formula & system & theory & remark & infrared intensity (per cell, summed over both in-plane directions) [km/mol] \\
\hline
amorphous SiO2 with a surface OH density of 4.1 nm⁻² & band of the Hf-N stretch of N bonded to two C and Hf (mixed with the rock of CH3 bonded to C; the higher in wavenumber of 2 such; one mode per cell) at the reacting site before the step O-H* + (O)2Hf(NEtMe)2* → (O)3Hf(NEtMe)* + HNEtMe (earlier: Hf(NEtMe)4 binds at O-H and loses NEtMe as HNEtMe, then the grafted group loses NEtMe as HNEtMe to another O-H), lateral cell size 1.5 nm² & PBEsol & not checked against measurements; one small patch, and a learned potential made the glass; rough, from few k-points & 130 \\